Compound & Symmetry & Case & Functional & Remark & Result \\
\hline
tetragonal dititanium nitride & No. 136 & C interstitial migration, C on the N site with that atom kicked out in the ground state, along the fastest diffusion direction, [001], CH4 and H2 at 1 bar each, assuming a dilute solution and no compound formation & r2SCAN + harmonic transition-state theory & not checked against measurements; the lowest interstitial has a host atom off its site, which may take a high barrier to reach; in the undisturbed crystal it would dissolve less, bind to vacancies much more strongly and perhaps move faster; reaching this path from the most stable site may cost more; beyond the dilute limit, so only a formal value & log₁₀ of the permeability Φ (atoms m⁻¹ s⁻¹) at 100 °C 11.2; log₁₀ of the permeability Φ (atoms m⁻¹ s⁻¹) at 400 °C 18.4; log₁₀ of the permeability Φ (atoms m⁻¹ s⁻¹) at 800 °C 22.0 \\
cubic copper & No. 225 & F interstitial migration, P_HF = P_H2 = 1 bar, hypothetical dilute solution with compound formation suppressed & r2SCAN+rVV10 + harmonic transition-state theory on rescaled r2SCAN geometries and vibrations & not checked against measurements & log₁₀ of the permeability Φ (atoms m⁻¹ s⁻¹) at 100 °C -25.9; log₁₀ of the permeability Φ (atoms m⁻¹ s⁻¹) at 400 °C -6.4; log₁₀ of the permeability Φ (atoms m⁻¹ s⁻¹) at 800 °C 2.8 \\
cubic ruthenium monoaluminide & No. 221 & Ar interstitial migration, p(Ar) = 1 bar, dilute-solution approximation, compound formation neglected & RPBE + harmonic transition-state theory on rescaled r2SCAN geometries and vibrations & not checked against measurements; the small cell strains the interstitial, raising its energy; the small cell strains the saddle, raising its energy; the barrier differs much at the rougher settings that chose the path; rough, as the barrier is comparable to kT & log₁₀ of the permeability Φ (atoms m⁻¹ s⁻¹) at 100 °C -144.3; log₁₀ of the permeability Φ (atoms m⁻¹ s⁻¹) at 400 °C -73.0; log₁₀ of the permeability Φ (atoms m⁻¹ s⁻¹) at 800 °C -39.9 \\
cubic scandium trialuminide & No. 221 & O interstitial migration, P_H2O = P_H2 = 1 bar, hypothetical dilute solution with compound formation suppressed & RPBE + harmonic transition-state theory on rescaled r2SCAN geometries and vibrations & not checked against measurements; beyond the dilute limit, so only a formal value & log₁₀ of the permeability Φ (atoms m⁻¹ s⁻¹) at 100 °C 18.0; log₁₀ of the permeability Φ (atoms m⁻¹ s⁻¹) at 400 °C 19.2; log₁₀ of the permeability Φ (atoms m⁻¹ s⁻¹) at 800 °C 19.8 \\
CoSi & P213 & F migration by the interstitial mechanism, under 1 bar each of HF and H2, as if the solution stayed dilute and no compound formed & PBEsol + harmonic transition-state theory on rescaled r2SCAN geometries and vibrations & not checked against measurements & log₁₀ of the permeability Φ (atoms m⁻¹ s⁻¹) at 100 °C -65.0; log₁₀ of the permeability Φ (atoms m⁻¹ s⁻¹) at 400 °C -28.1; log₁₀ of the permeability Φ (atoms m⁻¹ s⁻¹) at 800 °C -10.8 \\
hexagonal zirconium & No. 194 & O interstitial migration, fastest diffusion direction, nearly isotropic, p(H2O) = p(H2) = 1 bar, assuming a dilute solution and no compound formation & r2SCAN+rVV10 + harmonic transition-state theory on rescaled r2SCAN geometries and vibrations & the same calculation in r2SCAN missed its lab check on diffusivities; beyond the dilute limit, so only a formal value & log₁₀ of the permeability Φ (atoms m⁻¹ s⁻¹) at 100 °C 44.5; log₁₀ of the permeability Φ (atoms m⁻¹ s⁻¹) at 400 °C 33.8; log₁₀ of the permeability Φ (atoms m⁻¹ s⁻¹) at 800 °C 29.0 \\
TiN & Fm-3m & F migration by the interstitial mechanism, under 1 bar each of HF and H2, as if the solution stayed dilute and no compound formed & PBEsol + harmonic transition-state theory on rescaled r2SCAN geometries and vibrations & not checked against measurements & log₁₀ of the permeability Φ (atoms m⁻¹ s⁻¹) at 100 °C -72.4; log₁₀ of the permeability Φ (atoms m⁻¹ s⁻¹) at 400 °C -32.2; log₁₀ of the permeability Φ (atoms m⁻¹ s⁻¹) at 800 °C -13.4 \\
Ni3Si & Pm-3m & H migration by the interstitial mechanism, no tunneling, under 1 bar of H2, as if the solution stayed dilute and no compound formed & r2SCAN+rVV10 + harmonic transition-state theory on rescaled r2SCAN geometries and vibrations & not checked against measurements & log₁₀ of the permeability Φ (atoms m⁻¹ s⁻¹) at 400 °C 10.4; log₁₀ of the permeability Φ (atoms m⁻¹ s⁻¹) at 800 °C 13.9 \\
cubic nickel & No. 225 & Cl interstitial migration, FM order, HCl/H2 atmosphere with 1 bar of each gas, extrapolated from the dilute limit with compound formation suppressed & PBEsol + harmonic transition-state theory on rescaled RPBE geometries and vibrations & not checked against measurements & log₁₀ of the permeability Φ (atoms m⁻¹ s⁻¹) at 100 °C -63.0; log₁₀ of the permeability Φ (atoms m⁻¹ s⁻¹) at 400 °C -27.3; log₁₀ of the permeability Φ (atoms m⁻¹ s⁻¹) at 800 °C -10.6 \\
tetragonal copper dialuminide & No. 140 & I interstitial migration, migration through the Al site with I kicking out its occupant, in the [001] direction of maximum diffusivity, HI/H2 atmosphere at 1 bar per gas, extrapolated from infinite dilution without compound formation & PBEsol + harmonic transition-state theory on rescaled r2SCAN geometries and vibrations & not checked against measurements; the small cell strains the interstitial, raising its energy; the small cell strains the saddle, raising its energy; the whole cell distorts at a saddle, so it may depend much on the cell's size; one saddle of the network is mostly a move of host atoms, with an assumed prefactor & log₁₀ of the permeability Φ (atoms m⁻¹ s⁻¹) at 100 °C -47.3; log₁₀ of the permeability Φ (atoms m⁻¹ s⁻¹) at 400 °C -18.5; log₁₀ of the permeability Φ (atoms m⁻¹ s⁻¹) at 800 °C -5.1 \\
cubic platinum & No. 225 & N interstitial migration, P_NH3 = P_H2 = 1 bar, hypothetical dilute solution with compound formation suppressed & r2SCAN+rVV10 + harmonic transition-state theory on rescaled r2SCAN geometries and vibrations & the same calculation in r2SCAN missed its lab check on diffusivities; run without spin, though r2SCAN would give the crystal moments & log₁₀ of the permeability Φ (atoms m⁻¹ s⁻¹) at 100 °C -35.7; log₁₀ of the permeability Φ (atoms m⁻¹ s⁻¹) at 400 °C -9.1; log₁₀ of the permeability Φ (atoms m⁻¹ s⁻¹) at 800 °C 3.4 \\
W & Pm-3n & H migration by the interstitial mechanism, no tunneling, under 1 bar of H2, as if the solution stayed dilute and no compound formed & r2SCAN+rVV10 + harmonic transition-state theory on rescaled r2SCAN geometries and vibrations & the same calculation in r2SCAN missed its lab check on activation energies & log₁₀ of the permeability Φ (atoms m⁻¹ s⁻¹) at 100 °C 7.6; log₁₀ of the permeability Φ (atoms m⁻¹ s⁻¹) at 400 °C 12.7; log₁₀ of the permeability Φ (atoms m⁻¹ s⁻¹) at 800 °C 15.1 \\
cubic tantalum(IV) carbide & No. 225 & B interstitial migration, P_B2H6 = P_H2 = 1 bar, hypothetical dilute solution with compound formation suppressed & RPBE + harmonic transition-state theory on rescaled r2SCAN geometries and vibrations & not checked against measurements & log₁₀ of the permeability Φ (atoms m⁻¹ s⁻¹) at 100 °C -40.3; log₁₀ of the permeability Φ (atoms m⁻¹ s⁻¹) at 400 °C -10.0; log₁₀ of the permeability Φ (atoms m⁻¹ s⁻¹) at 800 °C 4.1 \\
cubic nickel monoaluminide & No. 221 & F interstitial migration, P_HF = P_H2 = 1 bar, hypothetical dilute solution with compound formation suppressed & r2SCAN+rVV10 + harmonic transition-state theory on rescaled r2SCAN geometries and vibrations & not checked against measurements & log₁₀ of the permeability Φ (atoms m⁻¹ s⁻¹) at 100 °C -25.0; log₁₀ of the permeability Φ (atoms m⁻¹ s⁻¹) at 400 °C -5.8; log₁₀ of the permeability Φ (atoms m⁻¹ s⁻¹) at 800 °C 3.2 \\
hexagonal dipalladium silicide & No. 189 & F interstitial migration, parallel to [001] (fastest direction), F2 pressure of 1 bar, dilute-solution approximation, ignoring compound precipitation & PBEsol + harmonic transition-state theory on rescaled r2SCAN geometries and vibrations & not checked against measurements; beyond the dilute limit, so only a formal value & log₁₀ of the permeability Φ (atoms m⁻¹ s⁻¹) at 100 °C 9.6; log₁₀ of the permeability Φ (atoms m⁻¹ s⁻¹) at 400 °C 13.5; log₁₀ of the permeability Φ (atoms m⁻¹ s⁻¹) at 800 °C 15.3 \\
cubic molybdenum & No. 229 & S interstitial migration, P_H2S = P_H2 = 1 bar, hypothetical dilute solution with compound formation suppressed & RPBE + harmonic transition-state theory on rescaled r2SCAN geometries and vibrations & not checked against measurements; the barrier differs much at the rougher settings that chose the path & log₁₀ of the permeability Φ (atoms m⁻¹ s⁻¹) at 100 °C -40.4; log₁₀ of the permeability Φ (atoms m⁻¹ s⁻¹) at 400 °C -14.0; log₁₀ of the permeability Φ (atoms m⁻¹ s⁻¹) at 800 °C -1.6 \\
cubic rhodium aluminide & No. 221 & N interstitial migration, N2 atmosphere at 1 bar, treated as a dilute solid solution with no compound precipitation & r2SCAN+rVV10 + harmonic transition-state theory on rescaled r2SCAN geometries and vibrations & not checked against measurements & log₁₀ of the permeability Φ (atoms m⁻¹ s⁻¹) at 100 °C -23.3; log₁₀ of the permeability Φ (atoms m⁻¹ s⁻¹) at 400 °C -4.9; log₁₀ of the permeability Φ (atoms m⁻¹ s⁻¹) at 800 °C 3.7 \\
cubic columbium carbide & No. 225 & H interstitial migration, without tunneling correction, p(H2) = 1 bar, dilute limit assumed, compound formation ignored & r2SCAN + harmonic transition-state theory & not checked against measurements; the defect's cell may have distorted, which slightly raises its energy; the barrier differs much at the rougher settings that chose the path & log₁₀ of the permeability Φ (atoms m⁻¹ s⁻¹) at 100 °C -13.5; log₁₀ of the permeability Φ (atoms m⁻¹ s⁻¹) at 400 °C 1.2; log₁₀ of the permeability Φ (atoms m⁻¹ s⁻¹) at 800 °C 8.2 \\
cubic AlMo3 & No. 223 & O interstitial migration, O2 atmosphere at 1 bar, treated as a dilute solid solution with no compound precipitation & r2SCAN + harmonic transition-state theory & not checked against measurements & log₁₀ of the permeability Φ (atoms m⁻¹ s⁻¹) at 100 °C 12.0; log₁₀ of the permeability Φ (atoms m⁻¹ s⁻¹) at 400 °C 14.7; log₁₀ of the permeability Φ (atoms m⁻¹ s⁻¹) at 800 °C 16.1 \\
hexagonal tungsten monocarbide & No. 187 & O interstitial migration, ∥ [001] (fastest axis), P_H2O = P_H2 = 1 bar, dilute behavior assumed, formation of compound phases excluded & RPBE + harmonic transition-state theory on rescaled r2SCAN geometries and vibrations & not checked against measurements; a lower path may have been missed & log₁₀ of the permeability Φ (atoms m⁻¹ s⁻¹) at 100 °C -80.0; log₁₀ of the permeability Φ (atoms m⁻¹ s⁻¹) at 400 °C -35.1; log₁₀ of the permeability Φ (atoms m⁻¹ s⁻¹) at 800 °C -14.2 \\
cubic trinickel aluminide & No. 221 & F interstitial migration, F2 atmosphere at 1 bar, treated as a dilute solid solution with no compound precipitation & PBEsol + harmonic transition-state theory on rescaled r2SCAN geometries and vibrations & not checked against measurements; run without spin, though r2SCAN would give the crystal moments & log₁₀ of the permeability Φ (atoms m⁻¹ s⁻¹) at 100 °C -1.2; log₁₀ of the permeability Φ (atoms m⁻¹ s⁻¹) at 400 °C 7.3; log₁₀ of the permeability Φ (atoms m⁻¹ s⁻¹) at 800 °C 11.3 \\
Pd & Fm-3m & Cl migration by the interstitial mechanism, under 1 bar of Cl2, as if the solution stayed dilute and no compound formed & r2SCAN+rVV10 + harmonic transition-state theory on rescaled r2SCAN geometries and vibrations & not checked against measurements; run without spin, though r2SCAN would give the crystal moments & log₁₀ of the permeability Φ (atoms m⁻¹ s⁻¹) at 100 °C -29.2; log₁₀ of the permeability Φ (atoms m⁻¹ s⁻¹) at 400 °C -8.3; log₁₀ of the permeability Φ (atoms m⁻¹ s⁻¹) at 800 °C 1.4 \\
hexagonal cobalt metal & No. 194 & H interstitial migration, ferromagnetic, no tunneling, in the fastest direction, nearly isotropic, under 1 bar of H2, as if the solution stayed dilute and no compound formed & r2SCAN + harmonic transition-state theory on rescaled RPBE geometries and vibrations & the same calculation in RPBE missed its lab check on activation energies; this functional tends to overestimate metals' moments & log₁₀ of the permeability Φ (atoms m⁻¹ s⁻¹) at 100 °C 9.2; log₁₀ of the permeability Φ (atoms m⁻¹ s⁻¹) at 400 °C 13.8; log₁₀ of the permeability Φ (atoms m⁻¹ s⁻¹) at 800 °C 15.9 \\
Rh & Fm-3m & S migration by the interstitial mechanism, under 1 bar each of H2S and H2, as if the solution stayed dilute and no compound formed & r2SCAN+rVV10 + harmonic transition-state theory on rescaled r2SCAN geometries and vibrations & not checked against measurements; the small cell strains the saddle, raising its energy & log₁₀ of the permeability Φ (atoms m⁻¹ s⁻¹) at 100 °C -33.2; log₁₀ of the permeability Φ (atoms m⁻¹ s⁻¹) at 400 °C -9.6; log₁₀ of the permeability Φ (atoms m⁻¹ s⁻¹) at 800 °C 1.4 \\
orthorhombic nickel monosilicide & No. 62 & P interstitial migration, parallel to [010], the direction of highest diffusivity, in P2 gas at 1 bar, treated as a dilute solid solution with no compound phases, at equilibrium P replaces one Ni and pushes it off its site & r2SCAN + harmonic transition-state theory & not checked against measurements; one saddle of the network is mostly a move of host atoms, with an assumed prefactor; reaching this path from the most stable site may cost more & log₁₀ of the permeability Φ (atoms m⁻¹ s⁻¹) at 100 °C -29.7; log₁₀ of the permeability Φ (atoms m⁻¹ s⁻¹) at 400 °C -8.9; log₁₀ of the permeability Φ (atoms m⁻¹ s⁻¹) at 800 °C 0.9 \\
ZrN & Fm-3m & Cl migration by the interstitial mechanism, at rest Cl takes a site of N and pushes that atom out, under 1 bar of Cl2, as if the solution stayed dilute and no compound formed & PBEsol + harmonic transition-state theory on rescaled r2SCAN geometries and vibrations & not checked against measurements; the small cell strains the interstitial, raising its energy; the small cell strains the saddle, raising its energy & log₁₀ of the permeability Φ (atoms m⁻¹ s⁻¹) at 100 °C -101.1; log₁₀ of the permeability Φ (atoms m⁻¹ s⁻¹) at 400 °C -48.3; log₁₀ of the permeability Φ (atoms m⁻¹ s⁻¹) at 800 °C -23.7 \\
cubic metallic silver & No. 225 & F interstitial migration, F2 atmosphere at 1 bar, treated as a dilute solid solution with no compound precipitation & RPBE + harmonic transition-state theory on rescaled r2SCAN geometries and vibrations & not checked against measurements; beyond the dilute limit, so only a formal value & log₁₀ of the permeability Φ (atoms m⁻¹ s⁻¹) at 100 °C 26.4; log₁₀ of the permeability Φ (atoms m⁻¹ s⁻¹) at 400 °C 22.8; log₁₀ of the permeability Φ (atoms m⁻¹ s⁻¹) at 800 °C 21.2 \\
Ir & Fm-3m & He migration by the interstitial mechanism, under 1 bar of He, as if the solution stayed dilute and no compound formed & RPBE + harmonic transition-state theory on rescaled r2SCAN geometries and vibrations & not checked against measurements & log₁₀ of the permeability Φ (atoms m⁻¹ s⁻¹) at 100 °C -75.6; log₁₀ of the permeability Φ (atoms m⁻¹ s⁻¹) at 400 °C -34.6; log₁₀ of the permeability Φ (atoms m⁻¹ s⁻¹) at 800 °C -15.7 \\
orthorhombic titanium monosilicide & No. 62 & N interstitial migration, ∥ [010] (fastest axis), P_NH3 = P_H2 = 1 bar, dilute behavior assumed, formation of compound phases excluded & r2SCAN+rVV10 + harmonic transition-state theory on rescaled r2SCAN geometries and vibrations & not checked against measurements & log₁₀ of the permeability Φ (atoms m⁻¹ s⁻¹) at 100 °C -4.7; log₁₀ of the permeability Φ (atoms m⁻¹ s⁻¹) at 400 °C 7.9; log₁₀ of the permeability Φ (atoms m⁻¹ s⁻¹) at 800 °C 14.0 \\
cubic AlSc & No. 221 & H interstitial migration, without tunneling correction, p(H2) = 1 bar, dilute limit assumed, compound formation ignored & r2SCAN + harmonic transition-state theory & not checked against measurements & log₁₀ of the permeability Φ (atoms m⁻¹ s⁻¹) at 100 °C 12.6; log₁₀ of the permeability Φ (atoms m⁻¹ s⁻¹) at 400 °C 15.7; log₁₀ of the permeability Φ (atoms m⁻¹ s⁻¹) at 800 °C 17.2 \\
orthorhombic dinickel silicide & No. 62 & O interstitial migration, ∥ [010] (fastest axis), P_H2O = P_H2 = 1 bar, dilute behavior assumed, formation of compound phases excluded & r2SCAN + harmonic transition-state theory & not checked against measurements & log₁₀ of the permeability Φ (atoms m⁻¹ s⁻¹) at 100 °C -26.4; log₁₀ of the permeability Φ (atoms m⁻¹ s⁻¹) at 400 °C -5.8; log₁₀ of the permeability Φ (atoms m⁻¹ s⁻¹) at 800 °C 4.0 \\
cubic columbium & No. 229 & O interstitial migration, O2 atmosphere at 1 bar, treated as a dilute solid solution with no compound precipitation & r2SCAN+rVV10 + harmonic transition-state theory on rescaled r2SCAN geometries and vibrations & the same calculation in r2SCAN missed its lab check on diffusivities; beyond the dilute limit, so only a formal value & log₁₀ of the permeability Φ (atoms m⁻¹ s⁻¹) at 100 °C 61.9; log₁₀ of the permeability Φ (atoms m⁻¹ s⁻¹) at 400 °C 42.2; log₁₀ of the permeability Φ (atoms m⁻¹ s⁻¹) at 800 °C 33.2 \\